Simulation summary

GGA-PBEsol run on In8N2AsP3Sb2 in C2 finished: E_form = -0.05 eV per atom
r²SCAN run on Ag5PdSn2 in R3m (remark: doubtful: it includes the strain energy of another functional's geometry) finished: E_form = -0.04 eV per atom
RPA@r2SCAN run on Li5PO in #123 finished: E_form = -1.17 eV per atom
SevenNet-l3i5 (machine-learned potential) run on Hf2TeSe in #187 finished: E_form = -0.86 eV per atom
GGA-PBEsol run on EuPd2Si2 in #129 finished: E_form = -0.89 eV per atom
rev-vdW-DF2 run on Pb3Ni2S5 in Cmmm finished: E_form = -0.38 eV per atom
GGA-PBEsol run on Co2PtNi in P4/mmm finished: E_form = -0.06 eV per atom
AM05 run on AgCu2Cl4 in #111 finished: E_form = -0.43 eV per atom